| Compound | Symmetry | Theory | max abs(m) in Fe atomic spheres [μ_B] | max abs(m) in Mo atomic spheres [μ_B] |
|---|---|---|---|---|
| Ca3Fe4Mo6O24 | P-1 | HSE06 | 3.38 | 0.38 |